* Cd$_{2}$In [No. 139]: PET-MAD-S 1.6 (machine-learned potential) formation energy 0.03 eV per atom
* MgCu$_{2}$Zn$_{2}$O$_{5}$ [No. 160]: DFT (PBE) formation energy -1.24 eV per atom
* Zr$_{2}$CS$_{2}$ [No. 139]: MS2 (remark: doubtful: it includes the strain energy of another functional's geometry) formation energy -0.94 eV per atom
* SnNbS$_{2}$Se$_{2}$ [No. 156]: PBE+D3(BJ) formation energy -0.57 eV per atom
* ZnTiAg$_{2}$ [No. 225]: DFT (PBE) formation energy -0.01 eV per atom
* LaLuAl2O6 [Fm-3m]: SevenNet-l3i5 (machine-learned potential) formation energy -3.21 eV per atom
* Zr5CN4 [I4/m]: PET-OMat-S (machine-learned potential) formation energy -1.67 eV per atom
* ordered Ta$_{0.4}$Nb$_{0.6}$C [No. 166]: r2SCAN+D3(BJ)-ATM (remark: doubtful: it includes the strain energy of another functional's geometry) formation energy -0.72 eV per atom